First-principles data

r²SCAN run on Ga₂BP₃ (space group Imm2) finished: unit-cell parameter a = 3.609 angstrom, unit-cell parameter b = 10.89 angstrom, c = 5.210 angstrom, ρ_calc = 3.945 g/cc, mean nearest-neighbour distance = 2.113 angstrom
WC run on Sr2CaInC (space group P4/mmm) finished: lowest optical phonon frequency at Γ (imaginary shown as negative) = 55.21 cm-1